Computed values

According to SevenNet-0 (machine-learned potential), ordered Sn0.875Si0.125 (No. 156) (+1.5% biaxial strain in the (0001) plane, other dimensions held) has an E(ε) − E(0) of 4.382 meV/atom and an average in-plane stress (σ_xx + σ_yy)/2 (tensile > 0) of 1.307 GPa.

According to MACE-MPA-0 (machine-learned potential), rutile SnO2 (No. 136) (-1% uniaxial strain along [100]) has an E(ε) − E(0) of 0.481 meV/atom and a longitudinal stress in uniaxial tension (+) or compression (−) of -1.215 GPa.

At the PET-OMAD-S+D3(BJ) (machine-learned potential) level, ordered W0.5Mo0.5S1.75Se0.25 (No. 6) (-2.4% biaxial strain in the (001) plane) shows an E(ε) − E(0) of 19.07 meV/atom and an average in-plane stress (σ_xx + σ_yy)/2 (tensile > 0) of -7.927 GPa.

At the SevenNet-0 (machine-learned potential) level, CaMn2As2 (P-3m1) (+2% biaxial strain in the (0001) plane, other dimensions held) shows an E(ε) − E(0) of 3.767 meV/atom and an average in-plane stress (σ_xx + σ_yy)/2 (tensile > 0) of 1.491 GPa.

At the Vashishta (force field) level, zinc-blende InP (+1.2% shear strain between [110] and [001]) shows an E(ε) − E(0) of 0.421 meV/atom and a shear stress σ_s of 0.445 GPa.

According to SevenNet-l3i5 (machine-learned potential), MgCdZnO3 (No. 8) (-3% biaxial strain in the (001) plane) has an E(ε) − E(0) of 10.97 meV/atom and an average in-plane stress (σ_xx + σ_yy)/2 (tensile > 0) of -4.355 GPa.

At the PET-OMat-S (machine-learned potential) level, ordered CdS0.5Se0.25Te0.25 (No. 160) (+2% biaxial strain in the (0001) plane, other dimensions held) shows an E(ε) − E(0) of 7.168 meV/atom and an average in-plane stress (σ_xx + σ_yy)/2 (tensile > 0) of 1.861 GPa.

At the PBE level, Na4Cl3Br (I4/mmm) (-0.75% biaxial strain in the (100) plane) shows an E(ε) − E(0) of 0.710 meV/atom and an average in-plane stress (σ_xx + σ_yy)/2 (tensile > 0) of -0.413 GPa.

According to PBEsol, Al2PAs (Pmn21) (+1.6% biaxial strain in the (001) plane) has an E(ε) − E(0) of 5.769 meV/atom and an average in-plane stress (σ_xx + σ_yy)/2 (tensile > 0) of 2.662 GPa.

According to PET-OMAD-S (machine-learned potential), rutile WO2 (P42/mnm) (+2.4% biaxial strain in the (001) plane, other dimensions held) has an E(ε) − E(0) of 26.73 meV/atom and an average in-plane stress (σ_xx + σ_yy)/2 (tensile > 0) of 15.62 GPa.

According to PBEsol, K6ZnS4 (No. 186) (-1.5% uniaxial strain along [11-20]) has an E(ε) − E(0) of 0.733 meV/atom and a longitudinal stress in uniaxial tension (+) or compression (−) of -0.525 GPa.

At the LDA level, SiGe7 (P-43m) (-1.6% biaxial strain in the (111) plane) shows an E(ε) − E(0) of 6.739 meV/atom and an average in-plane stress (σ_xx + σ_yy)/2 (tensile > 0) of -3.229 GPa.